Crystal & Symmetry & Method & Result \\
\hline
UBa2CsO5 & No. 71 & r²SCAN+U & electron effective mass along the c axis 1.1 m_e; b-axis electron effective mass 1.4 m_e; electron mass parallel to the a-axis 2.2 m_e \\
Ca2Ba2P2S & No. 139 & r²SCAN+rVV10 & m_n* parallel to the (001) plane 0.26 m_e; electron effective mass along the c axis 1.6 m_e \\
RuCsIO6 & No. 149 & DFT-r2SCAN & m_n* parallel to the (001) plane 19 m_e; electron effective mass along the c axis 33 m_e \\
C10H5F4MnO2 & No. 2 & r²SCAN+rVV10 & effective electron mass at 2° to the a direction 1.8 m_e; effective electron mass at 4° to the c direction 9.8 m_e \\
PaCu2Rb2Se4 & No. 12 & r²SCAN+rVV10 & effective electron mass at 4° to the c direction 0.86 m_e; b-axis electron effective mass 3.0 m_e; electron effective mass at 4° from the normal to the bc plane 11 m_e \\
tetragonal tungsten bronze Nb5LaK2O15 & No. 127 & DFT-r2SCAN & m_n* parallel to the (001) plane 2.9 m_e; electron effective mass along the c axis 0.47 m_e \\
PbCd(SeO4)2 & R-3 & DFT-r2SCAN & m_n* parallel to the (001) plane 0.52 m_e; electron effective mass along the c axis 1.1 m_e \\
C17H11BrN2 & P-1 & r²SCAN+rVV10 & effective electron mass at 23° to the [101] direction 1.5 m_e; effective electron mass at 10° to the [1−1−1] direction 4.3 m_e; effective electron mass at 16° to the [01−1] direction 9.1 m_e \\
RaCrAs2O8 & No. 12 & r²SCAN+U & electron mass parallel to the a-axis 1.7 m_e; b-axis electron effective mass 4.1 m_e \\
CdHg2Cs3F9 & No. 164 & DFT-r2SCAN & m_n* parallel to the (001) plane 0.40 m_e; electron effective mass along the c axis 0.43 m_e \\
RhBa6As2Br3 & No. 12 & r²SCAN+rVV10 & electron effective mass at 5° from the normal to the bc plane 1.6 m_e; effective electron mass at 5° to the c direction 2.6 m_e; b-axis electron effective mass 2.7 m_e \\
InRbICl & No. 160 & r²SCAN+rVV10 & m_n* parallel to the (001) plane 0.35 m_e; electron effective mass along the c axis 0.48 m_e \\
ordered Cs0.6Na0.4I0.6Cl0.4 & No. 139 & r²SCAN+rVV10 & m_n* parallel to the (001) plane 0.40 m_e; electron effective mass along the c axis 0.33 m_e \\
Tl4S3 & No. 14 & r²SCAN+rVV10 & effective electron mass at 3° to the [10−1] direction 0.41 m_e; b-axis electron effective mass 0.53 m_e; effective electron mass at 5° to the [101] direction 1.6 m_e \\
AgTl2LiS4 & No. 82 & r²SCAN+rVV10 & m_n* parallel to the (001) plane 0.15 m_e; electron effective mass along the c axis 0.17 m_e \\
WScBa2O6 & No. 12 & r²SCAN+U & effective electron mass at 5° to the a direction 1.3 m_e; effective mass of electrons at an angle of 5° to the normal of the ab plane 2.6 m_e; b-axis electron effective mass 3.6 m_e \\
C8H8N4O2 & No. 2 & r²SCAN+rVV10 & effective electron mass at 16° to the [110] direction 2.1 m_e; effective electron mass at 7° to the c direction 4.8 m_e \\
C14H9F3N4O & No. 2 & r²SCAN+rVV10 & effective electron mass along a direction 7° from [010] 2.5 m_e; electron effective mass at 8° from the normal to the bc plane 22 m_e \\
Hf5K4O12 & No. 164 & DFT-r2SCAN & m_n* parallel to the (001) plane 1.1 m_e; electron effective mass along the c axis 1.7 m_e \\
MgAl2Te4 & I-4 & r²SCAN+rVV10 & m_n* parallel to the (001) plane 0.57 m_e; electron effective mass along the c axis 0.51 m_e \\
ordered Ga1.5Al0.5Br3 & No. 36 & r²SCAN+rVV10 & b-axis electron effective mass 0.79 m_e; electron mass parallel to the a-axis 0.99 m_e; electron effective mass along the c axis 1.4 m_e \\
Ga2PdBr4Cl4 & No. 12 & r²SCAN+rVV10 & b-axis electron effective mass 1.6 m_e; effective electron mass at 18° to the [101] direction 32 m_e \\
Ca7H12I2 & P-6 & DFT-r2SCAN & m_n* parallel to the (001) plane 3.5 m_e; electron effective mass along the c axis 2.7 m_e \\
PbSnV2O8 & C2/m & DFT-r2SCAN & b-axis electron effective mass 1.5 m_e; electron mass parallel to the a-axis 3.1 m_e; electron effective mass along the c axis 32 m_e \\
OsMgO4 & No. 65 & DFT-r2SCAN & electron effective mass along the c axis 2.8 m_e; electron mass parallel to the a-axis 5.8 m_e; b-axis electron effective mass 11 m_e \\
Y2HfS5 & Cmcm & r²SCAN+rVV10 & electron mass parallel to the a-axis 0.46 m_e; b-axis electron effective mass 0.85 m_e; electron effective mass along the c axis 0.86 m_e \\
C24H34N2O2Si2 & No. 2 & r²SCAN+rVV10 & effective electron mass along a direction 7° from [010] 2.2 m_e; effective electron mass at 14° to the a direction 6.9 m_e; effective mass of electrons at an angle of 2° to the normal of the ab plane 22 m_e \\
C12H24CoN18O10 & No. 2 & r²SCAN+rVV10 & effective mass of electrons at an angle of 12° to the normal of the ab plane 22 m_e; effective electron mass at 4° to the a direction 24 m_e \\
Co3NiMgO8 & No. 166 & r²SCAN+U & m_n* parallel to the (001) plane 1.4 m_e; electron effective mass along the c axis 1.6 m_e \\
PtCa2O4 & No. 65 & DFT-r2SCAN & electron effective mass along the c axis 1.0 m_e; electron mass parallel to the a-axis 2.0 m_e; b-axis electron effective mass 3.4 m_e \\
Sr4PI5 & No. 12 & r²SCAN+rVV10 & b-axis electron effective mass 0.51 m_e; effective electron mass at 17° to the a direction 0.58 m_e; effective mass of electrons at an angle of 17° to the normal of the ab plane 0.69 m_e \\
ReTl2F6 & No. 164 & DFT-r2SCAN & m_n* parallel to the (001) plane 15 m_e; electron effective mass along the c axis 40 m_e \\